Task: estimate the r²SCAN on HSE06 geometries result for a defect pair of substitutional S on the As site and a vacant Ga site (S_As–Va_Ga) in GaAs (charge -1, spin 1/2, about Cs symmetry, nucleus: As with 4 Ga at 2.45 to 2.47 Å, 4.17 Å from the atom with the most spin, mean of 2 alike) (remark: rough, as it's sensitive to the k-mesh).
Answer: quadrupole coupling eQVzz/h of ⁷⁵As 9.74 MHz